compound, symmetry, case, theory, result
Ra2LaOsO6, Fm-3m, +1% biaxial strain in the (001) plane, PBEsol, reflectance at 589 nm 20.05 %; refractive index at 589 nm 2.621; extinction coefficient at 589 nm 0.045; refractive index at 193 nm 2.716; extinction coefficient at 193 nm 1.602
SbAlPAs, I4₁md, -, PBEsol, reflectance at 589 nm 69.59 %; refractive index at 589 nm 4.036; extinction coefficient at 589 nm 5.265; refractive index at 193 nm 0.988; extinction coefficient at 193 nm 2.622
CoPdAs, F-43m, -, TASK, reflectance at 589 nm 43.63 %; refractive index at 589 nm 2.305; extinction coefficient at 589 nm 2.331; refractive index at 193 nm 1.577; extinction coefficient at 193 nm 1.419
PdRuSi₂, P4mm, on the lattice of NiPdSi2, r2SCAN, reflectance at 589 nm 48.90 %; refractive index at 589 nm 4.291; extinction coefficient at 589 nm 2.365; refractive index at 193 nm 2.459; extinction coefficient at 193 nm 2.278
Ta₄FeP, P4/mcc, +2.4% biaxial strain in the (001) plane, SOGGA, reflectance at 589 nm 57.50 %; refractive index at 589 nm 4.542; refractive index at 193 nm 1.789; extinction coefficient at 193 nm 2.696
MoCuAl₂, P4/mmm, -1.2% biaxial strain in the (100) plane, r2SCAN, reflectance at 589 nm 44.92 %; refractive index at 589 nm 3.161; extinction coefficient at 589 nm 2.375; refractive index at 193 nm 2.358; extinction coefficient at 193 nm 2.560
CrRhNi2, F222, -2.4% biaxial strain in the (001) plane, r2SCAN, reflectance at 589 nm 65.23 %; refractive index at 589 nm 2.910; extinction coefficient at 589 nm 4.265; refractive index at 193 nm 0.900; extinction coefficient at 193 nm 2.222
PdCu, R-3m, -, r2SCAN, reflectance at 589 nm 65.36 %; refractive index at 589 nm 2.123; extinction coefficient at 589 nm 3.842; refractive index at 193 nm 1.076; extinction coefficient at 193 nm 1.639
Li₂YAsO₄, P2/m, -, HSE06+BSE, reflectance at 589 nm 18.13 %; refractive index at 589 nm 2.483
CaIrAu, Imma, -, PBEsol, reflectance at 589 nm 60.04 %; refractive index at 589 nm 2.708; extinction coefficient at 589 nm 3.655; refractive index at 193 nm 1.626; extinction coefficient at 193 nm 1.291
Pb₂YSbO₆, Fm-3m, -, G0W0+BSE, reflectance at 589 nm 22.34 %; refractive index at 589 nm 2.793
Pd₃Au₃In₂, Pmmm, -1.5% uniaxial strain along [001], r2SCAN, reflectance at 589 nm 60.70 %; refractive index at 589 nm 2.331; extinction coefficient at 589 nm 3.554; extinction coefficient at 193 nm 1.759